* Ag2SbS3 (Imm2, #44), (100) surface, 9.2 Å film: GGA-PBEsol electron affinity (EA) 4.7 eV
* defect wurtzite HC2N3, (110) surface, 7.7 Å film: DFT-LDA electron affinity (EA) 3.8 eV
* AgPb2ClBr4 (C2/m), (100) surface, 11.9 Å film: PBEsol+D3(BJ) electron affinity (EA) 4.5 eV
* AgBi2S3F (P2_1/m, #11), (010) surface, 7.9 Å film: HSE electron affinity (EA) 3.6 eV
* Cs2In2As2O (C2/m, #12), (010) surface, 10.8 Å film: HSE electron affinity (EA) 2.6 eV
* LaO2 (C2/m), (010) surface, 8.2 Å film: r²SCAN electron affinity (EA) 0.7 eV
* WMo3Se4Te4 (Cm), sheet, 3 layers: r²SCAN+D3(BJ) (remark: doubtful) electron affinity (EA) 5.5 eV
* CsIF (I4/mmm), (110) surface, 12.3 Å film: PBEsol+D3 electron affinity (EA) 3.1 eV